Calculated properties

DFT (PBEsol) gives Pd substituting for Al in Co2AlSi2 in P-3m1 (1 in 6) (remark: doubtful) a substitution energy E_sub of 1.72 eV.
r2SCAN meta-GGA gives AgBi2Se3Cl(010) surface in #11 (8.2 Å film) an ionization energy of 5.29 eV.